Simulation summary

* melilite-type Sr2MgSi2O7: derived from AMSET without the carriers' screening of phonons (r²SCAN's bands fitted to HSE06's, with spin-orbit coupling), and from the phonons' Boltzmann equation (r²SCAN+rVV10) p-type zT_max at 600 K with κ_lat extrapolated from 300 K 0.047
* monoclinic Na3ErI6 (space group C2): r²SCAN+rVV10 min. optical phonon freq. (Γ point) 35 cm^-1, maximum zone-center phonon frequency with LO-TO splitting 178 cm^-1, mean polar phonon frequency 112 cm^-1
* trigonal Sc2MoO6 (space group P321): r²SCAN+rVV10 density ρ 4.51 g/cm^3, decomposition energy ΔEd (compound minus competing phases) 8 meV per atom, cohesive energy 6.63 eV per atom
* tetragonal ScTiO (space group P4/nmm): r²SCAN bulk modulus K 149 GPa
* tetragonal Cu3BSe4 (space group I-42m): r²SCAN rigidity modulus 29 GPa, Young's modulus 78 GPa
* trigonal BaCu2GeSe4 (space group P3_121): a fit to the RPA's screening (on r²SCAN's bands) inverse screening length 1.20 Å⁻¹
* orthorhombic BaPdGe2 (space group Cmcm): r²SCAN mean imaginary relative permittivity ε″ due to interband transitions in the 800–2500 nm range 23.5, ⟨σ_abs⟩/V over the 700–1350 nm band for a small sphere in H₂O 8.6 μm² per μm³, ⟨σ_abs⟩/V over the 400–700 nm band for a small sphere in H₂O 22.0 μm² per μm³
* ilmenite-type CaSnO3: HSE06 κ_lat (a axis, 300 K, HSE06 BTE) 13.35 W/(m·K), κ_lat along the b axis at 300 K from the phonon Boltzmann equation in HSE06 13.35 W/(m·K), κL,c (300 K, BTE, HSE06) 9.14 W/(m·K), phonon mean free path at which the normalized cumulative κL reaches 0.5 (BTE with HSE06, T = 300 K) 67.1 nm, average isotopically pure lattice thermal conductivity at 300 K (BTE, HSE06) 12.13 W/(m·K), 4ph share of the total scattering rate of heat-carrying phonons at 300 K (HSE06 phonon BTE) 3.3 %; vs measured: CaSnO3 (Pnma): thermal conductivity = 0.0333 W/(cm K) (ceramic, 338.6 K, sample density 5.08 g/cm3, water absorption 0.57%, longitudinal heat flow)